the aqueous cleavage of the Si-O bond of Si(OH)2F-OSi(OH)3 (a cluster model of SiO2) by water (helped by acetic acid), 3 further explicit waters, etchant at 1 mol/L, associative path
functional: r²SCAN-D4/SMD//B3LYP-D4
remark: this method missed its lab check
Gibbs free energy of the reactant complex relative to the separated reactants at 25 °C: -9.8 kJ mol⁻¹
ΔG‡(TS1) vs. separated reactants (Si–O formation, 25 °C): 28.6 kJ mol⁻¹
Gibbs free energy of the first intermediate (adduct) relative to the separated reactants at 25 °C: 23.4 kJ mol⁻¹
Gibbs free energy of TS2 (2 H transfers) relative to the separated reactants at 25 °C: 41.9 kJ mol⁻¹
Gibbs free energy change from the separated reactants to the second intermediate, an adduct, at 25 °C: 38.5 kJ mol⁻¹
G(TS3, Si-O breaking) − ΣG(isolated reactants) at 25 °C: 45.7 kJ mol⁻¹

the aqueous cleavage of the Si-O bond of Si(OH)3-OSi(OH)3 (a cluster model of SiO2) by water (helped by acetic acid), 3 further explicit waters, etchant at 1 mol/L, associative path
functional: r²SCAN-D4/SMD//B3LYP-D4
remark: this method missed its lab check
Gibbs free energy of the reactant complex relative to the separated reactants at 25 °C: -5.3 kJ mol⁻¹
Gibbs activation energy ΔG‡ of TS1 measured from the separate reactants (2 H transfers with formation of the Si-O bond, 25 °C): 58.2 kJ mol⁻¹
Gibbs free energy of the first intermediate (adduct) relative to the separated reactants at 25 °C: 55.5 kJ mol⁻¹
Gibbs free energy of TS2 (2 H transfers) relative to the separated reactants at 25 °C: 67.3 kJ mol⁻¹
Gibbs free energy change from the separated reactants to the second intermediate, an adduct, at 25 °C: 62.6 kJ mol⁻¹
free energy of the product complex with respect to the isolated reactants at 25 °C: 15.2 kJ mol⁻¹

aqueous reaction of water with the Y2O3 model cluster Y(OH)2(H2O)-OY(OH)2(H2O) that breaks the Y–O bond, extra explicit H2O: 3, medium: pure water, reaction: hydrolysis
functional: LC-ωPBE-D3(BJ)/SMD//B3LYP-D4
remark: this method missed its lab check; includes the metal's uptake of water; the metal may hold too few waters; forms with a further bridge, which can be much lower, were left out
Gibbs free energy of the reactant complex relative to the separated reactants at 25 °C: -40.4 kJ mol⁻¹
free energy of the product complex with respect to the isolated reactants at 25 °C: -5.3 kJ mol⁻¹

Si–Si bond oxidation in SiH(OH)2-SiH3 (Si cluster model) by aqueous HO2⁻, explicit solvation by 3 extra waters, 1 molar etchant, oxidation in more than one elementary step
functional: r²SCAN-D4/SMD//B3LYP-D4
remark: this method missed its lab check
Gibbs free energy of the reactant complex relative to the separated reactants at 25 °C: -21.7 kJ mol⁻¹
ΔG‡(TS1) vs. separated reactants (Si–O formation, 25 °C): 7.4 kJ mol⁻¹
G_rel of the intermediate (adduct, 25 °C, separated reactants as reference): -9.8 kJ mol⁻¹
ΔG(25 °C) for separated reactants → TS2 (Si–Si and O–O cleavage with Si–O formation and H transfer): -17.3 kJ mol⁻¹
free energy of the product complex with respect to the isolated reactants at 25 °C: -552.5 kJ mol⁻¹

Si(OH)-Si + HF2⁻ reaction in water (Si–Si cleavage, (111)-like corner of the H-capped Si10 cage), associative attack at 1 molar etchant, with 3 more water molecules included explicitly
functional: r²SCAN-D4/SMD//B3LYP-D4
remark: this method missed its lab check
Gibbs free energy of the reactant complex relative to the separated reactants at 25 °C: 10.8 kJ mol⁻¹
ΔG‡(TS1) vs. separated reactants (Si–F formation, 25 °C): 50.3 kJ mol⁻¹
Gibbs free energy of the first intermediate (adduct) relative to the separated reactants at 25 °C: 38.6 kJ mol⁻¹
ΔG of the second intermediate vs. separated reactants (bond broken, new group bound to the center, 25 °C): 48.4 kJ mol⁻¹
G(TS3, 2 H transfers) − ΣG(isolated reactants) at 25 °C: 61.4 kJ mol⁻¹
free energy of the product complex with respect to the isolated reactants at 25 °C: -52.7 kJ mol⁻¹

solution-phase oxidation by HO2⁻ of the Ge–Si linkage in Ge(SiH3)(OH)2–SiH3 (a cluster mimicking SiGe, with water as solvent), explicit solvation by 2 extra waters, 1 molar etchant, oxidation in more than one elementary step
functional: ωB97M-V/C-PCM//B3LYP-D4
remark: this method missed its lab check
Gibbs free energy of the reactant complex relative to the separated reactants at 25 °C: 14.6 kJ mol⁻¹
ΔG‡(TS1) vs. separated reactants (Ge–O formation, 25 °C): 17.5 kJ mol⁻¹
Gibbs free energy of the first intermediate (adduct) relative to the separated reactants at 25 °C: 5.1 kJ mol⁻¹
Gibbs energy of the second transition state relative to the separated reactants (Si-O forms and Ge-O breaks, 25 °C): 23.2 kJ/mol
Gibbs energy of the second intermediate relative to the separated reactants (with the bond whole, 25 °C): -12.3 kJ/mol
G(TS3, Ge-Si breaking) − ΣG(isolated reactants) at 25 °C: 6.8 kJ mol⁻¹

aqueous cleavage of the Si-O bond of Si-OH at a corner of the cage Si4O6, whose other corners bear H (a cluster model of SiO2) by HF, associative attack at 1 molar etchant, with 3 more water molecules included explicitly
functional: ωB97M-V/SMD//B3LYP-D4
remark: this method missed its lab check
Gibbs free energy of the reactant complex relative to the separated reactants at 25 °C: 29.1 kJ mol⁻¹
ΔG‡(TS1) vs. separated reactants (Si–F formation, 25 °C): 42.9 kJ mol⁻¹
Gibbs free energy of the first intermediate (adduct) relative to the separated reactants at 25 °C: 25.4 kJ mol⁻¹
TS2 free energy referenced to the free reactants (H-transfer step, T = 25 °C): 28.2 kJ mol⁻¹
Gibbs free energy change from the separated reactants to the second intermediate, an adduct, at 25 °C: 17.0 kJ mol⁻¹
G(TS3, Si-O forming) − G(separated reactants) at 25 °C: 33.6 kJ mol⁻¹

aqueous SiF3-OSi(OH)2F + F⁻ reaction (Si–O cleavage, SiO2 cluster model), associative attack at 1 molar etchant, with 3 more water molecules included explicitly
functional: ωB97M-V/SMD//B3LYP-D4
remark: this method missed its lab check
Gibbs free energy of the reactant complex relative to the separated reactants at 25 °C: 7.8 kJ mol⁻¹
Gibbs free energy of the first intermediate (adduct) relative to the separated reactants at 25 °C: -49.5 kJ mol⁻¹
ΔG of TS2 vs. separated reactants (Si–O formation, 25 °C): -26.8 kJ mol⁻¹
Gibbs free energy change from the separated reactants to the second intermediate, an adduct, at 25 °C: -43.3 kJ mol⁻¹
G(TS3) − G(separated reactants) at 25 °C for Si–O bond breaking with 2 H transfers: -3.7 kJ mol⁻¹
free energy of the product complex with respect to the isolated reactants at 25 °C: -38.5 kJ mol⁻¹

the aqueous cleavage of the Si-O bond of Si(OH)3-OGe(OH)3 (a cluster model of SiGe's oxide) by HF2⁻, 3 further explicit waters, etchant at 1 mol/L, associative path
functional: r²SCAN-D4/SMD//B3LYP-D4
remark: this method missed its lab check
Gibbs free energy of the reactant complex relative to the separated reactants at 25 °C: -13.4 kJ mol⁻¹
Gibbs free energy of the first transition state (Si-F bond formation and H transfer) relative to the separated reactants at 25 °C: 31.1 kJ mol⁻¹
Gibbs free energy of the first intermediate (adduct) relative to the separated reactants at 25 °C: 6.9 kJ mol⁻¹
TS2 free energy referenced to the free reactants (H-transfer step, T = 25 °C): 14.3 kJ mol⁻¹
Gibbs free energy change from the separated reactants to the second intermediate, an adduct, at 25 °C: 17.4 kJ mol⁻¹
G(TS3, Si-O breaking) − ΣG(isolated reactants) at 25 °C: 19.5 kJ mol⁻¹

the aqueous cleavage of the Ta-O bond of TaO(OH)2-OTaO(OH)2 (a cluster model of Ta2O5) by HF2⁻ with NH4⁺, 3 further explicit waters, etchant at 1 mol/L, its parts already together, a path on which the metal first binds the new group
functional: ωB97M-V/C-PCM//B3LYP-D4
remark: this method missed its lab check; includes the metal's uptake of water; the metal may hold too few waters; forms with a further bridge, which can be much lower, were left out
Gibbs free energy of the reactant complex relative to the separated reactants at 25 °C: -66.8 kJ mol⁻¹
ΔG‡(TS1) vs. separated reactants (Ta–F formation, 25 °C): -69.0 kJ mol⁻¹
free energy of intermediate 1 (bond not yet cleaved, new ligand other than water bound to the metal) at 25 °C with respect to the separated reactants: -147.0 kJ mol⁻¹
ΔG of TS2 vs. separated reactants (Ta–F formation, 25 °C): -128.9 kJ mol⁻¹
ΔG of the second intermediate vs. separated reactants (bond intact, new ligand other than H2O on the metal, 25 °C): -208.8 kJ mol⁻¹
G(TS3, 3 H transfers) − ΣG(isolated reactants) at 25 °C: -130.7 kJ mol⁻¹

reaction of the OH⁻ anion with B(OH)2–NHSiH3 (model compound for SiBN) that cleaves the B–N linkage in water, associative attack at 1 molar etchant, with 3 more water molecules included explicitly
functional: ωB97M-V/C-PCM//B3LYP-D4
remark: this method missed its lab check
Gibbs free energy of the reactant complex relative to the separated reactants at 25 °C: -3.3 kJ mol⁻¹
Gibbs free energy of the first transition state (B-O bond formation and H transfer) relative to the separated reactants at 25 °C: 56.1 kJ mol⁻¹
Gibbs free energy of the first intermediate (adduct) relative to the separated reactants at 25 °C: 12.8 kJ mol⁻¹
TS2 free energy referenced to the free reactants (H-transfer step, T = 25 °C): 35.9 kJ mol⁻¹
Gibbs free energy change from the separated reactants to the second intermediate, an adduct, at 25 °C: 36.1 kJ mol⁻¹
G(TS3, B-N breaking) − ΣG(isolated reactants) at 25 °C: 32.3 kJ mol⁻¹

aqueous cleavage of the Si-O bond of Si(SiH3)3-OH (a cluster model of silicon) by HF with H3O⁺, 3 more waters included explicitly, 1 mol dm⁻³ etchant with its components already associated, proceeds directly with no adduct
functional: r²SCAN-D4/SMD//B3LYP-D4
remark: this method missed its lab check
Gibbs free energy of the reactant complex relative to the separated reactants at 25 °C: 24.5 kJ mol⁻¹
free energy of activation for Si–F bond formation with Si–O bond cleavage and 3 hydrogen transfers at 25 °C, measured from the isolated reactants: 51.9 kJ mol⁻¹
free energy of the product complex with respect to the isolated reactants at 25 °C: 10.8 kJ mol⁻¹

the aqueous cleavage of the Si-C bond of Si(OSiH3)2(OH)-CH3 (a cluster model of a low-k organosilicate) by acid hydrolysis with H3O⁺, 3 further explicit waters, etchant at 1 mol/L, dissociative path
functional: ωB97M-V/SMD//B3LYP-D4
remark: this method missed its lab check; probably too high, as the hydronium must stay beside the bond
Gibbs free energy of the reactant complex relative to the separated reactants at 25 °C: 38.0 kJ mol⁻¹
Gibbs energy of the first transition state relative to the separated reactants (Si-C breaks and 3 H transfers, 25 °C): 193.6 kJ/mol
Gibbs energy of the first intermediate relative to the separated reactants (with the bond broken and nothing in its place, 25 °C): 177.3 kJ/mol
Gibbs energy of the second intermediate relative to the separated reactants (with the bond whole, 25 °C): 184.1 kJ/mol
free energy of the product complex with respect to the isolated reactants at 25 °C: -43.5 kJ mol⁻¹

aqueous cleavage of the Sn-O bond of Sn(CH3)(OH)2-OSn(OH)2CH3 (a cluster model of a tin-oxo resist) by HO2⁻ (keeping its O-O bond), 1 M etchant, 3 more waters treated explicitly, bond from the metal to the incoming group forms first
functional: ωB97M-V/C-PCM//B3LYP-D4
remark: this method missed its lab check; includes the metal's uptake of water; the metal may hold too few waters; forms with a further bridge, which can be much lower, were left out
Gibbs free energy of the reactant complex relative to the separated reactants at 25 °C: -53.5 kJ mol⁻¹
ΔG‡(TS1) vs. separated reactants (Sn–O formation, 25 °C): -38.9 kJ mol⁻¹
free energy of intermediate 1 (bond not yet cleaved, new ligand other than water bound to the metal) at 25 °C with respect to the separated reactants: -53.3 kJ mol⁻¹
Gibbs free energy of TS2 (2 H transfers) relative to the separated reactants at 25 °C: -35.1 kJ mol⁻¹
ΔG of the second intermediate vs. separated reactants (bond intact, new ligand other than H2O on the metal, 25 °C): -67.8 kJ mol⁻¹
free energy of the product complex with respect to the isolated reactants at 25 °C: -42.4 kJ mol⁻¹

H3O⁺-mediated Ga–Sb bond hydrolysis in Ga(OH)2(H2O)–SbH2 (GaSb cluster model) in aqueous solution, 3 more waters included explicitly, 1 mol dm⁻³ etchant, proceeds by hydrolysis
functional: LC-ωPBE-D3(BJ)/SMD//B3LYP-D4
remark: this method missed its lab check; includes the metal's uptake of water; the metal may hold too few waters
Gibbs free energy of the reactant complex relative to the separated reactants at 25 °C: -9.4 kJ mol⁻¹
Gibbs energy of the first transition state relative to the separated reactants (3 H transfers, 25 °C): 68.1 kJ/mol
ΔG(separated reactants → intermediate) at 25 °C (bond intact, no new groups on the metal other than aqua ligands): 20.4 kJ mol⁻¹
Gibbs energy of the second transition state relative to the separated reactants (Ga-O forms and Ga-Sb breaks, 25 °C): 34.3 kJ/mol
free energy of the product complex with respect to the isolated reactants at 25 °C: 9.6 kJ mol⁻¹

aqueous-phase silicon–oxygen bond scission by OH⁻ in silicon oxynitride modeled as the Si(NH2)3-OSiH3 cluster, associative attack at 1 molar etchant, with 3 more water molecules included explicitly
functional: PBE0-D3(BJ)/SMD//B3LYP-D4
remark: this method missed its lab check
Gibbs free energy of the reactant complex relative to the separated reactants at 25 °C: 30.1 kJ mol⁻¹
Gibbs free energy of the first transition state (Si-O bond formation and H transfer) relative to the separated reactants at 25 °C: 66.9 kJ mol⁻¹
G_rel of the intermediate (adduct, 25 °C, separated reactants as reference): 22.5 kJ mol⁻¹
Gibbs free energy of TS2 (Si–O bond cleavage) relative to the separated reactants at 25 °C: 46.6 kJ mol⁻¹
free energy of the product complex with respect to the isolated reactants at 25 °C: -9.9 kJ mol⁻¹

Si–Si bond rupture in aqueous medium with H3PO4 as the etching species (silicon represented by the cluster SiH2(SiH3)–SiH3), 3 extra explicit H2O, [etchant] = 1 M, direct route, no adduct
functional: r²SCAN-D4/SMD//B3LYP-D4
remark: this method missed its lab check
Gibbs free energy of the reactant complex relative to the separated reactants at 25 °C: 30.5 kJ mol⁻¹
Gibbs energy of activation Δ‡G at 25 °C referenced to the separated reactants (Si–O bond making, Si–Si bond breaking, 2 hydrogen transfers): 130.1 kJ mol⁻¹
free energy of the product complex with respect to the isolated reactants at 25 °C: -33.5 kJ mol⁻¹

HF-induced splitting of Si(GeH3)(OH)2-GeH3 (SiGe model cluster) at its Si–Ge bond with H3O⁺ as co-reactant under aqueous conditions, associative reaction path, 1 M etchant as a preformed complex, 3 added explicit waters
functional: ωB97M-V/C-PCM//B3LYP-D4
remark: this method missed its lab check
Gibbs free energy of the reactant complex relative to the separated reactants at 25 °C: 19.7 kJ mol⁻¹
Gibbs free energy of the first transition state (Si-F bond formation and H transfer) relative to the separated reactants at 25 °C: 73.1 kJ mol⁻¹
Gibbs free energy of the first intermediate (adduct) relative to the separated reactants at 25 °C: 76.1 kJ mol⁻¹
Gibbs free energy of TS2 (Si–Ge bond cleavage) relative to the separated reactants at 25 °C: 94.5 kJ mol⁻¹
ΔG of the second intermediate vs. separated reactants (bond broken, new group bound to the center, 25 °C): 83.4 kJ mol⁻¹
free energy of the product complex with respect to the isolated reactants at 25 °C: -95.1 kJ mol⁻¹

the aqueous cleavage of the Si-N bond of Si(NH2)3-NH2 (a cluster model of silicon nitride) by H3PO4, 3 further explicit waters, etchant at 1 mol/L, associative path
functional: ωB97M-V/C-PCM//B3LYP-D4
remark: this method missed its lab check
Gibbs free energy of the reactant complex relative to the separated reactants at 25 °C: -1.5 kJ mol⁻¹
Gibbs free energy of the first transition state (Si-O bond formation and H transfer) relative to the separated reactants at 25 °C: 14.3 kJ mol⁻¹
Gibbs free energy of the first intermediate (adduct) relative to the separated reactants at 25 °C: -74.6 kJ mol⁻¹
Gibbs free energy change from the separated reactants to the second intermediate, an adduct, at 25 °C: -73.8 kJ mol⁻¹
Gibbs free energy of TS2 (2 H transfers) relative to the separated reactants at 25 °C: -30.3 kJ mol⁻¹
Gibbs free energy of the third intermediate (adduct) relative to the separated reactants at 25 °C: -41.8 kJ mol⁻¹

aqueous cleavage of the Si-H bond of Si-H on the dimer of a nine-atom cage cut from Si(100) and capped with H (a cluster model of silicon) by HF, 3 extra explicit H2O, [etchant] = 1 M, direct route, no adduct
functional: PBE0-D3(BJ)/SMD//B3LYP-D4
remark: this method missed its lab check
Gibbs free energy of the reactant complex relative to the separated reactants at 25 °C: 26.6 kJ mol⁻¹
Gibbs free energy of activation for Si–F bond formation, Si–H bond cleavage and 3 H transfers at 25 °C relative to the separated reactants: 114.2 kJ mol⁻¹
free energy of the product complex with respect to the isolated reactants at 25 °C: -8.1 kJ mol⁻¹

aqueous reaction of water with the GaSb model cluster GaCl2(H2O)-SbH2 that breaks the Ga–Sb bond, extra explicit H2O: 3, medium: pure water, reaction: hydrolysis
functional: r²SCAN-D4/SMD//B3LYP-D4
remark: this method missed its lab check; includes the metal's uptake of water; the metal may hold too few waters
Gibbs free energy of the reactant complex relative to the separated reactants at 25 °C: -10.0 kJ mol⁻¹
relative Gibbs free energy of transition state 1 (H transfer, 25 °C, separated reactants = 0): 76.1 kJ mol⁻¹
ΔG(separated reactants → intermediate) at 25 °C (bond intact, no new groups on the metal other than aqua ligands): 57.8 kJ mol⁻¹
Gibbs free energy of TS2 (Ga–Sb bond cleavage) relative to the separated reactants at 25 °C: 62.2 kJ mol⁻¹
free energy of the product complex with respect to the isolated reactants at 25 °C: 6.3 kJ mol⁻¹

the aqueous cleavage of the Si-N bond of Si(OH)2-NH in the ring Si(OH)2NH(SiH2NH) (a cluster model of silicon nitride) by HF2⁻, 3 further explicit waters, etchant at 1 mol/L, associative path
functional: DLPNO-CCSD(T)/CBS//B3LYP-D4 plus ωB97M-V/SMD solvation
remark: this method missed its lab check
Gibbs free energy of the reactant complex relative to the separated reactants at 25 °C: 29.0 kJ mol⁻¹
ΔG‡(TS1) vs. separated reactants (Si–F formation, 25 °C): 47.4 kJ mol⁻¹
G_rel of the intermediate (adduct, 25 °C, separated reactants as reference): -69.0 kJ mol⁻¹
Gibbs free energy of TS2 (Si–N bond cleavage) relative to the separated reactants at 25 °C: -51.4 kJ mol⁻¹
free energy of the product complex with respect to the isolated reactants at 25 °C: -110.3 kJ mol⁻¹

aqueous-phase oxidation of GeH(SiH3)(OH)-SiH3 (a model cluster for SiGe) with H2O2 at the Ge-Si bond, explicit solvation by 3 extra waters, 1 molar etchant, oxidation in more than one elementary step
functional: PBE0-D3(BJ)/SMD//B3LYP-D4
remark: this method missed its lab check
Gibbs free energy of the reactant complex relative to the separated reactants at 25 °C: 14.9 kJ mol⁻¹
Gibbs activation energy ΔG‡ of TS1 measured from the separate reactants (2 H transfers with formation of the Si-O bond, 25 °C): 74.5 kJ mol⁻¹
free energy ΔG of the first reaction intermediate (scissile bond intact) relative to the separate reactants at 25 °C: 61.9 kJ mol⁻¹
Gibbs free energy of TS2 (Ge–Si bond cleavage) relative to the separated reactants at 25 °C: 85.4 kJ mol⁻¹
ΔG of IM2 relative to isolated reactants at 25 °C (bond broken, vacated site empty): 59.2 kJ mol⁻¹
Gibbs energy of the third transition state relative to the separated reactants (Ge-O forms and O-O breaks, 25 °C): 87.4 kJ/mol

the aqueous cleavage of the Si-H bond of Si(SiH3)3-H (a cluster model of silicon) by HF with H3O⁺, 3 further explicit waters, etchant at 1 mol/L, its parts already together, direct path with no adduct
functional: ωB97M-V/SMD//B3LYP-D4
remark: this method missed its lab check
Gibbs free energy of the reactant complex relative to the separated reactants at 25 °C: 33.5 kJ mol⁻¹
Gibbs free energy of activation for Si–F bond formation, Si–H bond cleavage and 3 H transfers at 25 °C relative to the separated reactants: 113.8 kJ mol⁻¹
free energy of the product complex with respect to the isolated reactants at 25 °C: -20.4 kJ mol⁻¹

the aqueous cleavage of the Sc-O bond of ScF2(H2O)-OSc(OH)2(H2O) (a cluster model of Sc2O3) by HF, 3 further explicit waters, etchant at 1 mol/L, a path on which the metal first binds the new group
functional: PBE0-D3(BJ)/SMD//B3LYP-D4
remark: this method missed its lab check; includes the metal's uptake of water; the metal may hold too few waters; forms with a further bridge, which can be much lower, were left out
Gibbs free energy of the reactant complex relative to the separated reactants at 25 °C: -66.1 kJ mol⁻¹
ΔG‡(TS1) vs. separated reactants (Sc–F formation, 25 °C): -45.5 kJ mol⁻¹
G(intermediate) − G(separated reactants) at 25 °C (bond intact, new non-aqua ligand on the metal): -102.5 kJ mol⁻¹
free energy of the product complex with respect to the isolated reactants at 25 °C: -65.3 kJ mol⁻¹

the aqueous cleavage of the Si-O bond of Si(NH2)3-OSiH3 (a cluster model of silicon oxynitride) by water (helped by H3PO4), 3 further explicit waters, etchant at 1 mol/L, associative path
functional: ωB97M-V/SMD//B3LYP-D4
remark: this method missed its lab check
Gibbs free energy of the reactant complex relative to the separated reactants at 25 °C: -8.9 kJ mol⁻¹
ΔG‡(TS1) vs. separated reactants (Si–O formation, 25 °C): 15.4 kJ mol⁻¹
Gibbs free energy of the first intermediate (adduct) relative to the separated reactants at 25 °C: -3.1 kJ mol⁻¹
TS2 free energy referenced to the free reactants (H-transfer step, T = 25 °C): 7.1 kJ mol⁻¹
Gibbs free energy change from the separated reactants to the second intermediate, an adduct, at 25 °C: 6.1 kJ mol⁻¹
Gibbs free energy of the third intermediate (adduct) relative to the separated reactants at 25 °C: -59.5 kJ mol⁻¹

aqueous cleavage of the Ge-S bond of Ge(OH)3-SGeH3 (a cluster model of sulfur-passivated germanium) by HF, associative attack at 1 molar etchant, with 3 more water molecules included explicitly
functional: LC-ωPBE-D3(BJ)/SMD//B3LYP-D4
remark: this method missed its lab check
Gibbs free energy of the reactant complex relative to the separated reactants at 25 °C: 29.3 kJ mol⁻¹
ΔG‡(TS1) vs. separated reactants (Ge–F formation, 25 °C): 71.7 kJ mol⁻¹
G_rel of the intermediate (adduct, 25 °C, separated reactants as reference): 16.1 kJ mol⁻¹
free energy at 25 °C of the transition state TS2 for Ge–S cleavage with 2-fold H transfer relative to the reactants at infinite separation: 79.7 kJ mol⁻¹
free energy of the product complex with respect to the isolated reactants at 25 °C: 33.9 kJ mol⁻¹

wet-chemical Ge-H bond oxidation by aqueous H2O2 in a GeH2(SiH3)-H cluster representing SiGe, +3 explicit H2O, 1 M etchant, 1-step oxidation
functional: PBE0-D3(BJ)/SMD//B3LYP-D4
remark: this method missed its lab check
Gibbs free energy of the reactant complex relative to the separated reactants at 25 °C: 28.5 kJ mol⁻¹
Gibbs energy barrier at 25 °C measured from the free reactants (Ge-H and O-O bond scission, Ge-O and H-O bond formation, transfer of 4 H): 131.5 kJ mol⁻¹
free energy of the product complex with respect to the isolated reactants at 25 °C: -336.1 kJ mol⁻¹

the aqueous cleavage of the Si-O bond of Si(OSiH3)(OH)2-OSiH3 (a cluster model of SiO2) by water (helped by NH3), 3 further explicit waters, etchant at 1 mol/L, associative path
functional: LC-ωPBE-D3(BJ)/SMD//B3LYP-D4
remark: this method missed its lab check
Gibbs free energy of the reactant complex relative to the separated reactants at 25 °C: 7.5 kJ mol⁻¹
Gibbs free energy of the first transition state (Si-O bond formation and H transfer) relative to the separated reactants at 25 °C: 54.4 kJ mol⁻¹
G_rel of the intermediate (adduct, 25 °C, separated reactants as reference): 34.4 kJ mol⁻¹
Gibbs free energy of TS2 (Si–O bond cleavage) relative to the separated reactants at 25 °C: 69.1 kJ mol⁻¹
free energy of the product complex with respect to the isolated reactants at 25 °C: 20.1 kJ mol⁻¹

the aqueous cleavage of the B-O bond of B(OH)2-OPO(OH)2 (a cluster model of borophosphosilicate glass) by HF2⁻, 3 further explicit waters, etchant at 1 mol/L, associative path
functional: ωB97M-V/SMD//B3LYP-D4
remark: this method missed its lab check
Gibbs free energy of the reactant complex relative to the separated reactants at 25 °C: -28.6 kJ mol⁻¹
Gibbs free energy of the first transition state (B-F bond formation and H transfer) relative to the separated reactants at 25 °C: 4.5 kJ mol⁻¹
G_rel of the intermediate (adduct, 25 °C, separated reactants as reference): -28.8 kJ mol⁻¹
Gibbs free energy of TS2 (B–O bond cleavage) relative to the separated reactants at 25 °C: -14.0 kJ mol⁻¹
free energy of the product complex with respect to the isolated reactants at 25 °C: -37.1 kJ mol⁻¹

the aqueous cleavage of the Si-Si bond of SiH(OSiH3)(SiH3)-SiH3 (a cluster model of silicon's native oxide) by OH⁻, 3 further explicit waters, etchant at 1 mol/L, associative path
functional: ωB97M-V/SMD//B3LYP-D4
remark: this method missed its lab check
Gibbs free energy of the reactant complex relative to the separated reactants at 25 °C: 33.2 kJ mol⁻¹
Gibbs free energy of the first intermediate (adduct) relative to the separated reactants at 25 °C: 5.8 kJ mol⁻¹
ΔG(separated reactants → TS2) for Si–Si bond cleavage at 25 °C: 13.8 kJ mol⁻¹
ΔG of the second intermediate vs. separated reactants (bond broken, new group bound to the center, 25 °C): -1.5 kJ mol⁻¹
Gibbs free energy change at 25 °C from the isolated reactants to the third transition state (transfer of hydrogen): 1.5 kJ mol⁻¹
free energy of the product complex with respect to the isolated reactants at 25 °C: -107.3 kJ mol⁻¹

the aqueous cleavage of the Si-N bond of Si(NHSiH3)(OSiH3)(OH)-NHSiH3 (a cluster model of silicon oxynitride) by OH⁻, 3 further explicit waters, etchant at 1 mol/L, associative path
functional: ωB97M-V/SMD//B3LYP-D4
remark: this method missed its lab check
Gibbs free energy of the reactant complex relative to the separated reactants at 25 °C: -0.5 kJ mol⁻¹
ΔG‡(TS1) vs. separated reactants (Si–O formation, 25 °C): 39.2 kJ mol⁻¹
Gibbs free energy of the first intermediate (adduct) relative to the separated reactants at 25 °C: 0.5 kJ mol⁻¹
TS2 free energy referenced to the free reactants (H-transfer step, T = 25 °C): 37.6 kJ mol⁻¹
Gibbs free energy change from the separated reactants to the second intermediate, an adduct, at 25 °C: 28.9 kJ mol⁻¹
free energy of the product complex with respect to the isolated reactants at 25 °C: -40.2 kJ mol⁻¹